1. VTeF2 in I41/amd: r2SCAN+U E_f -2.03 eV/atom
2. CuS2 in C2/m: r2SCAN+rVV10 E_f -0.19 eV/atom
3. Au7Sn2C in P-31m: r²SCAN E_f 0.46 eV/atom
4. Ti5MnSb3 in P63/mcm: r²SCAN E_f -0.48 eV/atom
5. AuRuO2 in Imm2: r²SCAN E_f -0.68 eV/atom
6. BaRhCuGe2 in I-4m2: r2SCAN+rVV10 E_f -0.51 eV/atom
7. InGeO in C2/m: r²SCAN E_f -0.93 eV/atom
8. Ti3Mn2CuO in Fd-3m: r²SCAN E_f -0.89 eV/atom
9. Mn3CrSe6 in R-3: r²SCAN E_f -0.76 eV/atom
10. β-Fe2O(PO4) in I41/amd: r2SCANh E_f -2.12 eV/atom
11. Sr3IrO5 in Pcca: r²SCAN E_f -2.35 eV/atom
12. ScTiMn3Fe in C2/m: r²SCAN E_f -0.07 eV/atom
13. La5Si3O in I4/mcm: r²SCAN E_f -1.26 eV/atom
14. YSc2Ge in Pnma: r²SCAN E_f -0.61 eV/atom
15. Mn4AlSnGe in P1: r²SCAN E_f -0.11 eV/atom
16. PdScTe3 in R-3m: r2SCAN+rVV10 E_f -0.87 eV/atom
17. Cu2AsF in P21: r2SCAN+rVV10 E_f -0.73 eV/atom
18. Fe4AlGe2Si4 in I4/mmm, no spin: r²SCAN E_f -0.12 eV/atom
19. BiFe2SbO8 in Imm2: r2SCAN+U E_f -1.48 eV/atom
20. Li3NbO3 in Pm: r²SCAN E_f -2.28 eV/atom
21. NiB8 in Imma: r²SCAN E_f -0.01 eV/atom
22. GaNbO3 in P21/c: r²SCAN E_f -2.27 eV/atom
23. FeGa2Al in P2/m: r²SCAN E_f -0.15 eV/atom
24. Fe3Au in Pm-3n: r²SCAN E_f 0.09 eV/atom